Computed values

CuMg2GaS4 [I-42m] by a calculation of effective masses (r²SCAN on HSE06's structure, without spin-orbit coupling) → splitting between the top two valence bands at the VBM 0.09 eV
tetragonal ZnBeSe₂ [#122] by a calculation of effective masses (r²SCAN on HSE06's structure, without spin-orbit coupling) → splitting between the top two valence bands at the VBM 0.03 eV